In2N4ScY (P4/mmm), +1.2% isotropic strain within the (001) plane by r2SCAN meta-GGA → out-of-plane strain normal to (001) -0.890 %
GaMn6Sn4Zn (P6/mmm) by MACE-MPA-0 (machine-learned potential) → elastic modulus C44 49.37 GPa, VRH Poisson's ratio 0.235, aggregate compressional wave velocity VP 4.221 km s⁻¹, transverse acoustic velocity vT in polycrystalline form 2.483 km s⁻¹, Debye temperature derived from elastic moduli 311.0 K
Cd3MgS2Se2 (R3m) by PET-OMat-S (machine-learned potential) (remark: without LO-TO splitting) → highest optical phonon frequency at Γ 305 cm-1
HfMgSc2 (P4/mmm) by DFT-LDA → minimum optical phonon frequency ω_min at the Γ point (imaginary modes negative) 131.2 cm-1